Computed values

We ran PBEsol on HSE06 geometries on Y on the Zr site in ordered Hf<sub>0.5</sub>Zr<sub>0.5</sub>O<sub>2</sub> in Pc (polar orthorhombic phase, Hf and Zr in alternate (001) planes, charge 0, spin 1/2, about C1 symmetry, nucleus: Y with 7 O at 2.15 to 2.38 Å, part of the defect, 2.38 Å from the atom with the most spin) (remark: a lower, rearranged state exists; the isotropic part lacks core polarization) and found that its isotropic ⁸⁹Y hyperfine coupling a is 0.71 MHz and its axial ⁸⁹Y hyperfine coupling b (A∥ = a + 2b) is -0.53 MHz.
We ran HSE on the Y-Zr pair (Y<sub>Hf</sub>–Zr<sub>Hf</sub>) in polar orthorhombic HfO<sub>2</sub> in Pca2<sub>1</sub> (charge +1, spin 1, about C1 symmetry, nucleus: Y with 7 O at 2.14 to 2.42 Å, part of the defect, 4.63 Å from the atom with the most spin) (remark: the electron may be partly the host's own; the isotropic part lacks core polarization) and found that its isotropic ⁸⁹Y hyperfine coupling a is -1.05 MHz and its axial ⁸⁹Y hyperfine coupling b (A∥ = a + 2b) is -0.64 MHz.
When the N-vacancy pair (N<sub>O</sub>–Vac<sub>O</sub>) in cubic Y<sub>2</sub>O<sub>3</sub> in Ia-3 (charge 0, spin 1/2, about C1 symmetry, nucleus: Y with 4 O at 2.19 to 2.38 Å and 1 N at 2.20 Å, 3.71 Å from the atom with the most spin) is calculated with DD-PBE0 on HSE06 geometries (remark: hardly checked against measurements for such a metal; the orbital term is left out, and may be large; the isotropic part lacks core polarization), the isotropic ⁸⁹Y hyperfine coupling a is -15.1 MHz and the axial ⁸⁹Y hyperfine coupling b (A∥ = a + 2b) is -3.61 MHz.
We ran HSE on Y on Al's site next to Zr on Al's site in alpha-Al2O3 in R-3c (charge -1, spin 1, about C1 symmetry, nucleus: Y with 6 O at 2.10 to 2.30 Å, part of the defect, 2.7 Å from the atom with the most spin) (remark: hardly checked against measurements for such a metal; the orbital term is left out, and may be large; the isotropic part lacks core polarization) and found that its isotropic ⁸⁹Y hyperfine coupling a is -10.2 MHz and its axial ⁸⁹Y hyperfine coupling b (A∥ = a + 2b) is -2.96 MHz.